Calculated properties

Q: What does r2SCAN give for TaYN$_{2}$O (space group Pmc2$_{1}$, orthorhombic)?
A: The ΔH$_{f}$ is -2.20 eV atom⁻¹.

Task: estimate the PBEsol result for Ag2SnSTeSe (space group Cc).
Answer: ΔH$_{f}$ -0.15 eV atom⁻¹

Task: estimate the WC result for Cu$_{4}$PdAs (space group F$\bar{4}$3m, cubic).
Answer: ΔH$_{f}$ 0.06 eV atom⁻¹

Q: What does r2SCAN+D3(BJ) give for SnHfSe$_{3}$S (space group Cm, monoclinic)?
A: The density is 6.203 g/cm^3, the avg. NN distance r$_{NN}$ is 2.625 Å, the cell parameter a is 25.70 Å, the b is 3.755 Å, the length of lattice vector c is 6.491 Å and the lattice parameter β (conventional cell) is 104.5 degrees.

Q: What does PET-OMat-S (machine-learned potential) give for TaZnAl2 (space group I-4m2)?
A: The second-order elastic constant C$_{44}$ is 92.53 GPa, the VRH Poisson's ratio is 0.225, the polycrystalline longitudinal elastic wave velocity v$_{l}$ is 5.391 km s⁻¹, the S-wave velocity of the polycrystalline material is 3.210 km s⁻¹ and the Debye temperature from elastic constants is 421.3 K.

Q: What does r2SCAN give for In$_{3}$HgBa (space group I$\bar{4}$m2, tetragonal)?
A: The ΔH$_{f}$ is -0.49 eV atom⁻¹.

Q: What does BEEF-vdW give for AuCaSrAs (space group F$\bar{4}$3m, cubic)?
A: The volume is 26.8 Å³/atom.

Q: What does HSE06 give for Ti2Ir2BiSb (space group P-4m2, tetragonal)?
A: The computed VBM–CBM gap is 1.66 eV.

Task: estimate the HSE06 result for Cs2SrCl4 (space group I4/mmm).
Answer: effective mass of electrons 0.44 m_0

Task: estimate the r2SCAN result for RbBiSTe (space group R3m).
Answer: volume 33.7 Å³/atom

Q: What does r2SCAN give for NaScSe$_{2}$ (space group R3m, rhombohedral) (cell parameters taken from ScAgSe$_{2}$)?
A: The static dielectric constant κ is 11.8.

Q: What does WC give for ordered LiGaSe$_{0.5}$S$_{1.5}$ (space group C2, monoclinic)?
A: The directional harmonic mean hole mass ⟨1/m$_{h}$*⟩⁻¹ is 0.551 m_0 and the ΔH$_{mix}$ relative to LiGaS$_{2}$ (I$\bar{4}$2d) and LiGaSe$_{2}$ (I$\bar{4}$2d) is 2.365 meV atom⁻¹.